DFT results

Mn1 O6 Pd1 [P1] by r2SCAN+rVV10 → mean atoms-in-molecules (AIM) charge on Mn 2.03 e, mean atoms-in-molecules (AIM) charge on Pd 1.59 e, mean atoms-in-molecules (AIM) charge on O -0.60 e
Al1 Cu1 S1 Te1 [Cc] by DFT (r2SCAN) → mean atoms-in-molecules (AIM) charge on Cu 0.39 e, mean atoms-in-molecules (AIM) charge on Al 2.17 e, mean atoms-in-molecules (AIM) charge on Te -1.13 e, mean atoms-in-molecules (AIM) charge on S -1.43 e
Mn1 O11 Rb2 U3 [R-3c] by r2SCAN+U → mean atoms-in-molecules (AIM) charge on Rb 0.87 e, mean atoms-in-molecules (AIM) charge on Mn 1.62 e, mean atoms-in-molecules (AIM) charge on U 3.03 e, mean atoms-in-molecules (AIM) charge on O -1.13 e
CsK2MnBr5 [I4/mcm] by r2SCAN+U+rVV10 → mean atoms-in-molecules (AIM) charge on Cs 0.85 e, mean atoms-in-molecules (AIM) charge on K 0.85 e, mean atoms-in-molecules (AIM) charge on Mn 1.29 e, mean atoms-in-molecules (AIM) charge on Br -0.77 e
As4 Ir3 Mg1 Sr2 [P-4m2] by DFT (r2SCAN) → mean atoms-in-molecules (AIM) charge on Sr 1.40 e, mean atoms-in-molecules (AIM) charge on Mg 1.61 e, mean atoms-in-molecules (AIM) charge on Ir -0.83 e, mean atoms-in-molecules (AIM) charge on As -0.48 e
RbAu [Pm-3m] by DFT (r2SCAN) → mean atoms-in-molecules (AIM) charge on Rb 0.78 e, mean atoms-in-molecules (AIM) charge on Au -0.78 e
Ba2 Ca1 Te3 [P-3m1] by r2SCAN+rVV10 → mean atoms-in-molecules (AIM) charge on Ba 1.40 e, mean atoms-in-molecules (AIM) charge on Ca 1.50 e, mean atoms-in-molecules (AIM) charge on Te -1.43 e
Ba1 F1 O2 Sc1 [P4/mmm] by DFT (r2SCAN) → mean atoms-in-molecules (AIM) charge on Ba 1.59 e, mean atoms-in-molecules (AIM) charge on Sc 2.09 e, mean atoms-in-molecules (AIM) charge on O -1.42 e, mean atoms-in-molecules (AIM) charge on F -0.84 e
ScHf4P5 [R-3m] by DFT (r2SCAN) → mean atoms-in-molecules (AIM) charge on Sc 1.67 e, mean atoms-in-molecules (AIM) charge on Hf 1.81 e, mean atoms-in-molecules (AIM) charge on P -1.78 e
In4 Mg3 [I4/mmm] by DFT (r2SCAN) → mean atoms-in-molecules (AIM) charge on Mg 1.34 e, mean atoms-in-molecules (AIM) charge on In -1.00 e
Li2CuSb [F-43m] by DFT (r2SCAN) → mean atoms-in-molecules (AIM) charge on Li 0.86 e, mean atoms-in-molecules (AIM) charge on Cu -0.34 e, mean atoms-in-molecules (AIM) charge on Sb -1.39 e
F2 H5 N2 Sc1 [P2_1/c] by r2SCAN+rVV10 → mean atoms-in-molecules (AIM) charge on Sc 2.16 e, mean atoms-in-molecules (AIM) charge on N -1.34 e, mean atoms-in-molecules (AIM) charge on H 0.42 e, mean atoms-in-molecules (AIM) charge on F -0.80 e